First-principles data

amorphous SiO2 surface with an OH density of 4.1 nm⁻², reaction O-H* + O-Cu(dmap)* → (O)2Cu* + Hdmap (later ligand exchange; following O-H* + Cu(dmap)2 → O-Cu(dmap)* + Hdmap; the grafted Cu is bonded to one O of the surface; dmap = 1-dimethylamino-2-propoxo), 1.45 nm² cell by transition-state theory on HSE06-D3(BJ)//r2SCAN+rVV10 with a ωB97M-V cluster correction (remark: r2SCAN+rVV10 missed its lab check on barriers; may be largely strain; one patch of a glass that a learned potential made; the products lie above the transition state) -> log10 of the rate constant of crossing the barrier in s⁻¹ (from the start of the path, 100 °C) 10.5, log10 of the rate constant of crossing the barrier in s⁻¹ (from the start of the path, 200 °C) 11.0, log10 of the rate constant of crossing the barrier in s⁻¹ (from the start of the path, 300 °C) 11.4, log10 of the rate constant of crossing the barrier in s⁻¹ (from the start of the path, 400 °C) 11.6